Calculated properties

compound; case; theory; remark; free-surface segregation energy from a substitutional site in bulk Ru (negative if bound) (solute at its most stable site on either fracture surface) [eV]
W solute at the (20-21)[1-210] symmetrical tilt grain boundary in hcp Ru; 1 solute atom per 0.72 nm²; r2SCAN; "not checked against measurements; the host has moments that may be an artifact"; -0.41